DFT results

With DFT-LDA, we obtain for RhMo<sub>2</sub>S<sub>2</sub>Se<sub>4</sub> [P3m1] a volume of 19.3 Å³ per atom.

Calculations on Zr<sub>4</sub>CoN<sub>5</sub> [I4/m] with PBEsol+DMFT (remark: not the ground state) yield a largest lasting moment of a d shell in the paramagnet of 1.875 μB and a largest instantaneous moment of a d shell of 1.967 μB.

With HSE06 hybrid DFT, we obtain for BiLuH<sub>2</sub>O<sub>2</sub>S<sub>2</sub> [Pm] (keeping the YLuH<sub>2</sub>O<sub>2</sub>S<sub>2</sub> lattice) a computed smallest direct gap of 2.911 eV.

With r²SCAN+D3(BJ), we obtain for C<sub>4</sub>H<sub>9</sub>PO<sub>4</sub>Se [Pc] a volume of 11.0 Å³ per atom.

Calculations on HgPbSe<sub>2</sub> [P4/mmm] with r2SCAN meta-GGA yield a volume of 27.0 Å³ per atom.

Calculations on Ni<sub>7</sub>Pt [P-6m2] (biaxially strained by +2.4% in the (0001) plane) with DFT (PBEsol) (remark: doubtful) yield an energy relative to the unstrained cell of 15.42 meV/atom.

Calculations on CsCl<sub>3</sub> [R-3m] with r2SCAN meta-GGA (remark: doubtful) yield a hole mass (harmonic mean over directions) of 2.190 m_e.

Calculations on ZrCdCu<sub>2</sub>Te<sub>4</sub> [Aem2] with DFT (PBEsol) yield a lowest optical phonon at the zone centre (negative if imaginary) of 12.83 cm⁻¹.

With SevenNet-0+D3(BJ) (machine-learned potential), we obtain for C6H6N2O4Se [Cc] a volume of 10.8 Å³ per atom.

Calculations on Al<sub>3</sub>InAs<sub>3</sub>P [Amm2] (+4.5% shear deformation between [100] and [001]) with PET-OMAD-S (machine-learned potential) yield an energy relative to the unstrained cell of 6.383 meV/atom and a shear stress of 1.934 GPa.

Calculations on WMo2TiSe8 [P3m1] (+3.6% uniaxial strain along [11-20]) with DFT-LDA yield a density of states within about 0.4 eV of the Fermi level of 0.169 states/eV per atom.

With HSE06 hybrid DFT, we obtain for InLi<sub>2</sub>RbF<sub>6</sub> [R-3] a computed band gap of 7.64 eV.